Task: estimate the LAK on r2SCAN geometries result for an O atom (bonded to 2 In and 1 Ga at 1.83 to 2.15 Å) in a-InGaZnO4 at a low density of 5.53 g/cm³ (pristine, quenched model 8) (remark: such values missed their lab check; a learned potential made the glass).
Answer: oxygen-17 quadrupolar coupling C_Q 3.90 MHz

Q: What does LAK on r2SCAN geometries give for an O atom (bonded to 1 In, 1 Ga and 1 Zn at 1.87 to 2.07 Å) in amorphous phase of In-Ga-Zn-O with 1:3:2 cation stoichiometry (pristine, quenched model 2) (remark: such values missed their lab check; a learned potential made the glass)?
A: The oxygen-17 quadrupolar coupling C_Q is 2.50 MHz.

Task: estimate the LAK on r2SCAN geometries result for an O atom (bonded to 1 Ga and 3 Zn; 3.74 Å from the defect) at interstitial H (charge +1; as a hydroxyl; nearest metals Zn at 2.3 Å, Zn at 2.5 Å, Zn at 2.5 Å, In at 2.6 Å and Ga at 2.7 Å) in amorphous phase of In-Ga-Zn-O with 1:1:4 cation stoichiometry (remark: such values missed their lab check; a learned potential made the glass).
Answer: oxygen-17 quadrupolar coupling C_Q 2.11 MHz

Task: estimate the r²SCAN result for an O atom (bonded to 1 In and 3 Zn; 3.11 Å from the defect) at an O vacancy holding one H (charge +1; as H on metal; the missing O was bonded to 1 In and 3 Zn; nearest metals Zn at 1.9 Å, Zn at 2.0 Å, In at 2.3 Å, Zn at 2.4 Å and Zn at 3.1 Å) in amorphous In-Zn oxide (In:Zn = 1:3) (remark: such values missed their lab check; a learned potential made the glass).
Answer: oxygen-17 quadrupolar coupling C_Q -1.89 MHz and quadrupolar asymmetry parameter ηQ 0.85

Q: What does HSE06 on r2SCAN geometries give for an O atom (bonded to 1 Ga and 2 Zn; 3.14 Å from the defect) at interstitial H (charge +1; as a hydroxyl; nearest metals Zn at 2.5 Å, Zn at 2.6 Å, Zn at 2.6 Å, Zn at 2.9 Å and Zn at 3.0 Å) in amorphous phase of In-Ga-Zn-O with 1:1:2 cation stoichiometry (remark: such values missed their lab check; a learned potential made the glass; includes a lasting rearrangement of the glass)?
A: The oxygen-17 quadrupolar coupling C_Q is 4.83 MHz.